a-Al$_2$O$_3$ on a-InGaZn$_4$O$_7$, O atom (bonded to 2 Al at 1.73 Å and 1 Zn at 1.94 Å; bonded to the added Zn; 3.7 Å into the amorphous Al2O3 from the interface) at Zn on Al's site (charge -1; 5.2 Å into the amorphous Al2O3 from the interface) in a stack / r²SCAN ΔSCF on HSE06 geometries (remark: atoms' shifts narrowly missed their lab check; one small model of the interface) / ΔBE(O 1s) vs. the interior mean of defect-free amorphous Al$_2$O$_3$: -0.68 eV
amorphous indium gallium zinc oxide with an atomic ratio of In:Ga:Zn = 3:2:1, O atom (bonded to 2 In and 2 Ga; 2.58 Å from the defect) at an O vacancy holding one H (charge +1; as H on metal; the missing O was bonded to 1 In, 2 Ga and 1 Zn; nearest metals Ga at 1.8 Å, In at 2.0 Å, Ga at 2.6 Å, Zn at 3.1 Å and Ga at 3.2 Å) / r2SCAN (remark: such values missed their lab check; a learned potential made the glass) / C_Q(¹⁷O): 2.10 MHz / η$_Q$: 0.70
adsorbed HCl on tetragonal WSi$_2$(112) (Si termination, 8.0 Cl/nm² preadsorbed), 1.24 nm² cell / optB88-vdW//rev-vdW-DF2 (remark: the same calculation in rev-vdW-DF2 missed its lab check on clean surfaces; the surface itself rearranges; the layer rearranges into a lower form than its reference; the layer has a lower arrangement that the search missed; may include a further rebuilding of the surface) / adsorption energy ΔE$_{ads}$ (exothermic negative): -0.29 eV / coverage-induced change in adsorption energy from the clean surface (positive if weaker): 0.01 eV
(101) surface of α-cristobalite SiO$_2$ with 4.9 Q³ silanols/nm², band of the antisymmetric Si-O stretch of O bonded to two Si (one mode per cell) at the reacting site before the step O-SiMe3* + InMe3 → O-InMe2* + SiMe4 (earlier: SiMe3(NMe2) binds at O-H and loses NMe2 as HNMe2), 1.6 nm² cell / rev-vdW-DF2 (remark: such values missed their lab check in r2SCAN+rVV10) / wave number (harmonic): 1042 cm^-1
tetragonal (P42/nmc) HfO$_2$ co-doped with 6.25 at.% Sc and 6.25 at.% V (cation basis), stress-free, one quasi-random Hf28Sc2V2O64 cell / r²SCAN+rVV10 (remark: the tetragonal cell is distorted, and is tetragonal only on average) / Q$_{Bader}$(Sc), mean: 2.14 e / Q$_{Bader}$(Hf), mean: 2.74 e / Q$_{Bader}$(V), mean: 2.32 e / Q$_{Bader}$(O), mean: -1.34 e
one additional O atom incorporated in an amorphous W$_2$N matrix, in one cell, at the highest saddle of the easiest endless path, with nearby atoms W 1.92, W 1.94, W 2.19, W 2.23 Å away, without zero-point energy / r2SCAN (remark: not checked against measurements; a site's energy may be too low, if the glass itself settled; a cell of the glass isn't fully settled; the settled glass's own saddles weren't calculated, which makes the barrier unsure; a most stable site has a host atom moved to another place, and a lower one may have been missed; for H in metallic glasses such barriers are mostly above the measured ones; a learned potential made the glass) / diffusion activation energy E$_D$: 3.75 eV
anatase titania (I4$_1$/amd), Ni substitutional on Ti ($\mathrm{Ni_{Ti}}$), charge +1, spin 1/2, about Cs symmetry, nucleus: O with 1 Ni at 1.84 Å and 2 Ti at 2.17 to 2.39 Å, with the most spin / HSE06 (remark: a lower, rearranged state exists) / ¹⁷O Fermi contact term: -58.6 MHz / anisotropic part b of the ¹⁷O hyperfine interaction (A∥ = a$_{iso}$ + 2b): -133 MHz / ¹⁷O quadrupole coupling constant: -12.9 MHz / quadrupolar asymmetry parameter η$_Q$: 0.88 / atomic spin population (Voronoi partitioning): 0.929 electrons / integrated s spin density inside the atomic PAW sphere: 0.014 electrons
ferroelectric Pca2_1 Hf$_{0.5}$Zr$_{0.5}$O$_2$(001) film sandwiched between Mo(110) electrodes under short-circuit conditions, 8 cation planes thick, ordered alloy, bcc Mo strained to fit the film, abrupt single-domain model, polarization counted from cubic fluorite, with Ti in place of the metal of the electrode's first plane at its top interface / LDA on r²SCAN+rVV10 geometries (remark: not checked against measurements) / energy asymmetry between the polar states, E(P$_{up}$) − E(P$_{down}$): 0.50 J/m²
In$_2$O$_3$ with an amorphous structure, O atom (neighbours In at 2.15 Å (which has 5 O), In at 2.16 Å (5 O), In at 2.27 Å (4 O), In at 2.33 Å (6 O); 2.94 Å from the defect) at an O vacancy (charge 0; the missing O was bonded to 3 In; nearest metals In at 1.9 Å, In at 2.0 Å, In at 2.3 Å, In at 2.5 Å and In at 3.4 Å) / r2SCAN (remark: such values missed their lab check; a learned potential made the glass; it may ionize in a larger cell; includes a lasting rearrangement of the glass) / C_Q(¹⁷O): -1.86 MHz / η$_Q$: 0.27
cubic strontium fluoride (SrF$_2$) (Fm$\bar{3}$m), fluorite-type structure, in tension along [110], other stresses relaxed / r2SCAN (remark: past the first instability in r2SCAN) / min. Sr-F distance at max. stress (neighbors defined at zero strain): 2.42 Å / maximum Sr–F bond length at peak stress (bonds as defined in the unstrained crystal): 2.90 Å / shortest F–F bond length at peak stress among bonds present in the unstrained crystal: 2.74 Å / longest F–F bond length at peak stress (bonds as defined in the unstrained crystal): 3.20 Å
amorphous Ga-Zn oxide (Ga:Zn = 2:1), Ga atom (neighbours O at 1.82, 1.84, 1.86 and 1.90 Å; nearest metal Ga at 3.02 Å; 2.58 Å from the defect) at interstitial H (charge +1; as a hydroxyl; nearest metals Ga at 2.4 Å, Zn at 2.5 Å, Ga at 2.5 Å, Ga at 2.6 Å and Zn at 3.3 Å) / r2SCAN (remark: such values missed their lab check; a learned potential made the glass) / ⁷¹Ga QCC (C_Q): 21.0 MHz / η$_Q$: 0.67
gallium vacancy near the interface of SiO$_2$ with the (1$\bar{1}$00) surface of GaN, 3.4 Å into the GaN from interface 2, at a site bonded to 4 N / HISS (remark: one site in one model; a broken-symmetry spin state; the same calculation in HSE06 missed its lab check) / U_eff = E(q+1) + E(q−1) − 2E(q) at q = 0: 0.38 eV
substitutional Zr on the Rh site at the Σ3 (112)[1$\bar{1}$0] symmetric tilt grain boundary of CsCl-type RhAl, substituting for Rh 1.4 Å from the boundary plane, one solute atom per 0.87 nm² / r2SCAN (remark: not checked against measurements) / impurity segregation energy with respect to a substitutional lattice site in bulk RhAl (negative if bound): -1.26 eV
thermal ALD of tungsten on W(110) with WOF$_4$ as the precursor and 1,3-cyclohexadiene as the co-reactant, doses: 10 Pa for 2 s then 100 Pa for 10 s, with 5 s purges, chd: 1,3-cyclohexadiene / a mean-field microkinetic model on RPBE//rev-vdW-DF2 (worse than guessing on published processes) (remark: this model missed its lab check; saturation is unsure, as dense layers rebuild the surface; no growth of W; that may be false, as this functional puts deposition too far uphill) / net W growth per cycle at 100 °C: 0.00 atoms/nm² / net W growth per cycle at 200 °C: 0.00 atoms/nm² / net W growth per cycle at 300 °C: 0.028 atoms/nm²
O dangling bond (backed by two Hf) with Cl in place of the O near the interface of amorphous HfO2 on monolayer MoS2, 1.2 Å into the amorphous HfO2 from interface 2 / r²SCAN+rVV10 (remark: one site in one model; not checked against measurements) / passivation reaction energy (negative if exothermic) exchanging atoms with Cl2 molecules and O2 molecules (Fermi level at mid-gap of monolayer MoS2): 0.09 eV
gaseous SiF4, name: silicon tetrafluoride / binary-encounter-Bethe (BEB) theory on G0W0 levels//ωB97X-D3(BJ) (remark: not checked against measurements) / electron-impact TICS at 20 eV: 0.475 Å² / electron-impact TICS at 30 eV: 2.48 Å² / electron-impact TICS at 50 eV: 4.82 Å² / electron-impact TICS at 70 eV: 5.88 Å² / electron-impact TICS at 100 eV: 6.43 Å² / electron-impact TICS at 200 eV: 6.03 Å²
amorphous HfO$_2$ with a surface OH density of 6.7 nm⁻², C atom (bonded to 3 H and C; one of 3 alike) of intact adsorbed tBuOH, coverage 0.84 per nm² / HSE06 ΔSCF on r²SCAN+rVV10 geometries (remark: not checked against measurements; one small patch, and a learned potential made the glass) / core-level C 1s binding-energy shift (relative to C bonded to 3 H and C in gaseous tBuOH): -0.69 eV
bilayer of α-In2Se3-type In2S3 (fourfold side down) on α-In2Se3-type In2S3 (fourfold side up) in AcBbA AbBcA stacking, under a vertical pressure of 1 GPa, sites lettered from the bottom, anions in capitals / LDA (remark: not checked against measurements; a layer's own planes slip at some shifts, so it may keep its form only by symmetry) / energy (enthalpy) relative to AcBbA BcCaB stacking: 140.91 meV per unit cell / interlayer distance between facing atomic planes: 3.454 Å
wurtzite zinc(II) oxide, Cd–vacancy pair moving on the Zn sublattice, path: the lowest for long-range travel, charge -2 / r2SCAN (remark: a rival form or path lies close; not checked against measurements) / lowest eigenvalue of the saddle-point elastic dipole tensor relative to the orientation-averaged ground state (positive for lattice expansion): -4.2 eV / middle eigenvalue of ΔP = P$_{saddle}$ − ⟨P$_{ground}$ state⟩, with ⟨ ⟩ the average over orientations (positive for lattice expansion): 0.6 eV / largest principal value of the saddle-point elastic dipole tensor relative to the orientationally averaged ground-state dipole tensor (positive for lattice expansion): 3.5 eV
ruthenium (0001) bearing a complete H adlayer in the fcc positions, C atom (in a molecule with no bond to the surface; bonded to H, 2 C and Ru; one of 8 alike) of intact adsorbed Ru(EtCp)2, coverage 0.99 per nm² / r²SCAN ΔSCF on r²SCAN+rVV10 geometries (remark: its lab check passed, but had no case like this; the hole is probably overscreened in this small cell) / binding energy of the C 1s photoemission line (zero at the Fermi level, calibrated using one measured line): 284.27 eV
amorphous-phase LaAlO$_3$, one N2 molecule, at one cell's lowest site, centred 1.9 Å from the nearest atom of the undisturbed glass, closest contact N to O 2.63 Å, at rest / r²SCAN+rVV10 (remark: a learned potential made the glass; bonds of the glass change) / total Bader charge of the molecule: -0.09 e / length of the intramolecular bond (r$_{intra}$): 1.112 Å / maximum displacement magnitude among the glass matrix atoms: 1.73 Å / strain energy stored in the glass: 0.84 eV / strain energy still stored in the matrix after removal of the gas species: 0.73 eV
4H-silicon carbide (P6$_3$mc), Al–F defect pair ($\mathrm{Al_{Si}}$–$\mathrm{F_{C}}$), 4H polytype, charge +1, spin 1/2, on the hexagonal site of Si and the quasi-cubic site of C, about Cs symmetry, nucleus: C with 4 Si at 1.83 to 1.90 Å, 1.83 Å from the atom with the most spin, mean of 2 alike / HSE06 (remark: this charge is never the stable one) / isotropic HFCC for ¹³C: 6.80 MHz / dipolar part of the ¹³C hyperfine interaction, (A∥ − A$_{iso}$)/2: 2.56 MHz / atomic spin population (Voronoi partitioning): 0.028 electrons / integrated s spin density inside the atomic PAW sphere: 0.001 electrons / l = 1 component of the spin population in the atom's PAW sphere: 0.008 electrons
amorphous In-Ga-Zn oxide (In:Ga:Zn = 1:3:6), O atom (bonded to 3 Zn; 3.97 Å from the defect) at interstitial H (charge -1; as a hydroxyl; nearest metals Zn at 2.6 Å, Zn at 2.7 Å, Zn at 2.9 Å, Ga at 3.0 Å and In at 3.2 Å) / r2SCAN (remark: such values missed their lab check; a learned potential made the glass; it may ionize in a larger cell; metals trap two of the electrons, and in HSE06 such forms are almost never as stable as charge +1) / C_Q(¹⁷O): 4.62 MHz / η$_Q$: 0.09
amorphous InGaO_x (In/Ga = 1/5), Ga atom (bonded to 4 O; to 5 O without the defect; 2.05 Å from the defect) at an O vacancy (charge +2; the missing O was bonded to 1 In and 2 Ga; nearest metals Ga at 2.1 Å, Ga at 2.4 Å, In at 2.5 Å, Ga at 3.6 Å and Ga at 3.6 Å) / HSE06 on r²SCAN geometries (remark: such values missed their lab check; a learned potential made the glass; includes a lasting rearrangement of the glass) / ⁷¹Ga QCC (C_Q): -9.0 MHz